Computed values

formula; case; functional; remark; change in work function on coating [eV]
clean Au(111); ordered monolayer of the alkyne C12H5F17 (R-C≡CH → RCC* + ½ H2, R = 1H,1H,2H,2H-perfluorodecyl), 3.43 molecules per nm², 1 per cell; r2SCAN+rVV10 on rev-vdW-DF2 geometries; "this kind of calculation missed its lab check; such changes were mostly too negative; without the herringbone reconstruction"; -0.37